Calculated properties

Q: What does PBE0-D3(BJ)//ωB97X-D3(BJ) give for gaseous Mo(CH3S)Cl3 (remark: the singlet is spin-contaminated, so the true gap may be twice this)?
A: The energy of the singlet state with respect to the triplet state is 25.5 kJ mol⁻¹.